Calculated properties

Within r2SCAN+rVV10, the reaction Hf-O + HCl → Hf-Cl + H-O of one molecule with one Hf-O bond in amorphous HfO2 (at one 2.21 Å bond picked for a low transition state, with the attacked Hf bonded to 7 O, and the leaving O to 3 Hf at angles of 93° and 122° to the bond, in the product) (remark: a learned potential made the glass; other bonds change too; the molecule falls apart with no barrier; the attacked bond doesn't fully break) is found to have a partial charge of the attacked hafnium from Bader analysis of 2.64 e, a Bader charge q(O) of the leaving atom of -1.36 e, a Bader charge of the chlorine from the molecule of -0.70 e and a partial charge (Bader) on the transferred H of 0.61 e.

Within r2SCAN+rVV10, the reaction Hf-O + H2O → Hf-OH + H-O of one molecule with one Hf-O bond in amorphous Hf2Si2O5N2 (at one 2.02 Å bond picked for a low transition state, with the attacked Hf bonded to 3 O and 2 N, and the leaving O to 3 Hf at angles of 122° and 133° to the bond, before the molecule comes) (remark: a learned potential made the glass) is found to have a partial charge of the attacked hafnium from Bader analysis of 2.48 e and a Bader charge q(O) of the leaving atom of -1.33 e.